Simulation summary

Calculations on intermetallic BaSr2Ir (space group Cmcm, orthorhombic) with r2SCAN+rVV10 yield an average Ba Bader charge of 0.75 e, an average Sr Bader charge of 0.86 e and an average Ir Bader charge of -2.46 e.